Computed values

cubic ZrN [Fm-3m], vacancy-mediated migration of Ni, Zr-site substitutional–vacancy pair, vacancy also on the Zr site; optB86b-vdW on r2SCAN geometries (remark: not checked against measurements); binding energy of the solute–vacancy pair (positive values mean binding): 0.02 eV